[HSE06-D3(BJ)] α-cristobalite SiO2(101) with 4.9 single silanols per nm², band of the Si-O stretch of O bonded to Hf and Si (mixed with the Hf-O stretch of O bonded to Hf and Si; one mode per cell) at the reacting site after the step O-HfBr3* + H2S → O-HfBr2(SH)* + HBr (earlier: HfBr4 binds at O-H and loses Br as HBr), 1.6 nm² cell (remark: the product may have lower forms): mean length of the stretching bonds = 1.615 Å
[r²SCAN+rVV10] bare Ru(0001), band of the C-C stretch of CH bonded to two C and Ru (mixed with the bend of CH bonded to two C and Ru; the 2nd highest in wavenumber of 4 such; one mode per cell) at the reacting site after the step C5H5* → C5H4* + H* (earlier: Cp is adsorbed alone), 1.0 nm² cell (remark: the product may have lower forms): mean length of the stretching bonds = 1.477 Å, Cartesian force constant between the bond's two atoms (along the bond) = 17.8 eV/Å², share of the named motion in the band = 44 %
[r²SCAN+rVV10] hydroxylated m-HfO2(-111) with 2.3 terminal and 2.3 bridging OH groups per nm², band of the C-H stretch of CH2 bonded to Al and C (the lower in wavenumber of 2 such; one mode per cell) at the reacting site after the step O-H* + AlEt3 → O-AlEt2* + C2H6, A_cell = 1.3 nm² (remark: the product may have lower forms): mean length of the stretching bonds = 1.108 Å, Cartesian force constant between the bond's two atoms (along the bond) = 26.1 eV/Å²
[rev-vdW-DF2] Ir(111), with a quarter layer of O in fcc hollows (2×2), band of the C-C stretch of CH bonded to two C and Ru (the lower in wavenumber of 2 such; one mode per cell) at the reacting site after the step RuCp2 → Ru(C5H5)* + C5H5*, 1.0 nm² cell (remark: the product may have lower forms): mean length of the stretching bonds = 1.434 Å
[rev-vdW-DF2] Si(100)-(2×1), with one H on each dimer atom, band of the Si-N stretch of N bonded to two C and Si (mixed with the N-C stretch of CH3 bonded to N; N-C stretch of CH2 bonded to C and N; one mode per cell) at the reacting site after the step Si-H* + Hf(NEtMe)4 → Si-NEtMe* + HfH(NEtMe)3, 1.2 nm² cell (remark: the product may have lower forms): mean length of the stretching bonds = 1.745 Å
[rev-vdW-DF2] pristine Ge(100) in the p(2×2) asymmetric-dimer structure, band of the symmetric N-C stretch of CH3 bonded to N (the higher in wavenumber of 2 such; 3 modes per cell) at the reacting site after the step Hf(NMe2)4 → Hf(NMe2)3* + NMe2*, A_cell = 1.3 nm² (remark: the product may have lower forms): mean length of the stretching bonds = 1.454 Å
[rev-vdW-DF2] amorphous InGaZnO4 with 6.9 OH per nm², band of the Ga-O stretch of OH bonded to Ga (the lower in wavenumber of 2 such; one mode per cell) at the reacting site before the step O-H* + TiCl4 → O-TiCl3* + HCl, 1.2 nm² cell (remark: one small patch, and a learned potential made the glass): mean length of the stretching bonds = 1.840 Å
[r²SCAN+rVV10] β-Si3N4(0001) with NH2 and NH coverages of 6.0 and 6.0 nm⁻², band of the N-H stretch of hydrogen-bonded NH2 bonded to Hf and Si (one mode per cell) at the reacting site after the step N-H* + HfBr4 → N-HfBr3* + HBr, A_cell = 1.5 nm² (remark: the product may have lower forms): mean length of the stretching bonds = 1.033 Å, Cartesian force constant between the bond's two atoms (along the bond) = 33.8 eV/Å², hydrogen-bond length from H to N = 2.05 Å